Simulation summary

1. reaction Rh(C2H4)2(acac)* → Rh(CH3C(O)CHC(CH2)O)(C2H4)2* + H* on Rh(211) precovered with 4.5 Si per nm², 1.78 nm² cell, acac: acetylacetonate: harmonic transition-state theory on r2SCAN+rVV10//rev-vdW-DF2 (remark: the same calculation in rev-vdW-DF2 missed its lab check on clean surfaces' barriers; the slab's lower magnetic state isn't used; may be too fast, as any rise to the separated fragments isn't counted) log10 of the forward rate constant in s⁻¹ (200 °C) 8.2, log10 of the forward rate constant in s⁻¹ (300 °C) 9.0, log10 of the forward rate constant in s⁻¹ (400 °C) 9.7, log10 of the reaction probability per collision from the gas (300 °C) 0.0
2. amorphous gallium-zinc oxide (2:1 Ga:Zn), O atom (bonded to 2 Ga and 1 Zn; 2.99 Å from the defect) at an O vacancy holding one H (charge +1; as H on metal; the missing O was bonded to 2 Ga and 1 Zn; nearest metals Ga at 1.7 Å, Zn at 3.0 Å, Ga at 3.0 Å, Ga at 3.2 Å and Ga at 3.5 Å): r2SCAN meta-GGA (remark: not checked against measurements; a learned potential made the glass; includes a lasting rearrangement of the glass; without the cell's charged background, about 0.2 eV higher per unit of positive charge; with the core hole its sign may differ) initial-state O 1s binding-energy shift (relative to its element's mean in the defect-free film) -0.11 eV, initial-state O 1s binding-energy shift (relative to the same atom without the defect) 0.11 eV